crystal, symmetry, case, theory, remark, result
Sn5Te7, C2/m, interstitial H, r2SCAN+rVV10, -, binding energy of one added H atom -0.42 eV; volume that one added H atom takes up 7.7 Å³; change of the cell's net moment with one H atom added 0.00 μB
Ti2NbSn, Cmcm, interstitial H, r²SCAN, -, binding energy of one added H atom 0.65 eV; volume that one added H atom takes up 1.8 Å³; change of the cell's net moment with one H atom added 0.00 μB
Sn4CoLa2, Amm2, H interstitial (H_i), r²SCAN, -, binding energy of one added H atom 0.03 eV; volume that one added H atom takes up -0.7 Å³; change of the cell's net moment with one H atom added 0.58 μB
AlIn7P8, F-43m, H interstitial (H_i), r2SCAN+rVV10, -, binding energy of one added H atom -1.67 eV; volume that one added H atom takes up 7.2 Å³; change of the cell's net moment with one H atom added 1 μB
Sc4SiS3, I4/mmm, interstitial H, r²SCAN, -, binding energy of one added H atom -0.64 eV; volume that one added H atom takes up 2.7 Å³; change of the cell's net moment with one H atom added 0.00 μB
Ti3SiN2, P6_3/mmc, H interstitial (H_i), r²SCAN, -, binding energy of one added H atom -0.69 eV; volume that one added H atom takes up 1.7 Å³; change of the cell's net moment with one H atom added 0.00 μB
Al2Lu4O9, P2_1/c, H interstitial (H_i), r²SCAN, -, binding energy of one added H atom -2.23 eV; volume that one added H atom takes up 0.9 Å³; change of the cell's net moment with one H atom added 1 μB
SnGe7, P-43m, H interstitial (H_i), r²SCAN, -, binding energy of one added H atom -1.43 eV; volume that one added H atom takes up 16.7 Å³; change of the cell's net moment with one H atom added 0.00 μB
CaMg8Cu4, I4/mmm, interstitial H, r²SCAN, -, binding energy of one added H atom 0.36 eV; volume that one added H atom takes up -1.3 Å³; change of the cell's net moment with one H atom added 0.00 μB
BiPd, P6_3/mmc, H interstitial (H_i), r²SCAN, -, binding energy of one added H atom -0.65 eV; volume that one added H atom takes up 7.8 Å³; change of the cell's net moment with one H atom added 0.00 μB
InP, -, H interstitial (H_i), r2SCAN+rVV10, may include the filling of a band, binding energy of one added H atom -1.66 eV
ScPd15Cu4, P4/mmm, interstitial H, r²SCAN, -, binding energy of one added H atom 0.11 eV; volume that one added H atom takes up 2.8 Å³; change of the cell's net moment with one H atom added 0.00 μB
NbTi3C, C2/m, H interstitial (H_i), r²SCAN, -, binding energy of one added H atom 0.92 eV; volume that one added H atom takes up 0.6 Å³; change of the cell's net moment with one H atom added 0.00 μB
Sc8C3N, R-3m, H interstitial (H_i), r²SCAN, -, binding energy of one added H atom 1.04 eV; volume that one added H atom takes up -1.9 Å³; change of the cell's net moment with one H atom added 0.00 μB
BaSiO3, P212121, interstitial H, r²SCAN, -, binding energy of one added H atom -2.34 eV; volume that one added H atom takes up 4.0 Å³; change of the cell's net moment with one H atom added 1 μB
Zr6C3O2, C2/m, H interstitial (H_i), PBEsol, -, binding energy of one added H atom 0.65 eV; volume that one added H atom takes up -0.5 Å³; change of the cell's net moment with one H atom added 0.00 μB
BiLa2Te, I4_1/amd, H interstitial (H_i), r2SCAN+rVV10, -, binding energy of one added H atom -0.10 eV; volume that one added H atom takes up 2.8 Å³; change of the cell's net moment with one H atom added 0.00 μB
Ir2Y2Si, C2/c, H interstitial (H_i), r²SCAN, with a doubt in its output, binding energy of one added H atom 0.30 eV
Th5Pr3As8, R-3m, H interstitial (H_i), r2SCAN+rVV10, 4f moments left out, binding energy of one added H atom -0.22 eV; volume that one added H atom takes up 1.0 Å³; change of the cell's net moment with one H atom added 0.00 μB
GaTi2Zr2C3, P6_3/mmc, H interstitial (H_i), r²SCAN, -, binding energy of one added H atom 0.19 eV; volume that one added H atom takes up 0.0 Å³; change of the cell's net moment with one H atom added 0.00 μB
LuRh3B, Pm-3m, interstitial H, r²SCAN, -, binding energy of one added H atom 0.14 eV; volume that one added H atom takes up 2.0 Å³
RuO3, P6_322, H interstitial (H_i), r²SCAN, -, binding energy of one added H atom 1.82 eV; volume that one added H atom takes up 2.2 Å³; change of the cell's net moment with one H atom added 0.00 μB
Hf2V2C3, C2/m, interstitial H, r²SCAN, -, binding energy of one added H atom 0.43 eV; volume that one added H atom takes up 1.5 Å³; change of the cell's net moment with one H atom added 0.00 μB
Hf2Ti3Si4, P21/c, interstitial H, r²SCAN, -, binding energy of one added H atom 0.30 eV; volume that one added H atom takes up 0.9 Å³; change of the cell's net moment with one H atom added 0.00 μB
PdMgDy, P-62m, H interstitial (H_i), r²SCAN, 4f moments left out, binding energy of one added H atom 0.44 eV; volume that one added H atom takes up 2.9 Å³; change of the cell's net moment with one H atom added 0.00 μB
Al6Co, C2/c, H interstitial (H_i), r²SCAN, -, binding energy of one added H atom -0.68 eV; volume that one added H atom takes up 3.8 Å³; change of the cell's net moment with one H atom added 0.00 μB
Y3Zn7Ga4, C2/m, interstitial H, r²SCAN, -, binding energy of one added H atom -0.15 eV; volume that one added H atom takes up 1.6 Å³; change of the cell's net moment with one H atom added 0.00 μB
AuCaAs, P6_3/mmc, H interstitial (H_i), r²SCAN, -, binding energy of one added H atom -0.78 eV; volume that one added H atom takes up 5.4 Å³; change of the cell's net moment with one H atom added 0.00 μB
Zr3ScO, Pm-3m, H interstitial (H_i), r²SCAN, -, binding energy of one added H atom 0.69 eV; volume that one added H atom takes up 0.7 Å³; change of the cell's net moment with one H atom added 0.00 μB
Pd7AgAs2, I4/mmm, interstitial H, r²SCAN, -, binding energy of one added H atom -0.09 eV; volume that one added H atom takes up 2.9 Å³; change of the cell's net moment with one H atom added 0.00 μB
LaMg6Sn2, C2/m, interstitial H, r²SCAN, -, binding energy of one added H atom 0.09 eV; volume that one added H atom takes up 7.0 Å³; change of the cell's net moment with one H atom added 0.00 μB
Hf2ScN3, P-3m1, H interstitial (H_i), r²SCAN, -, binding energy of one added H atom -1.47 eV; volume that one added H atom takes up 3.6 Å³; change of the cell's net moment with one H atom added 0.00 μB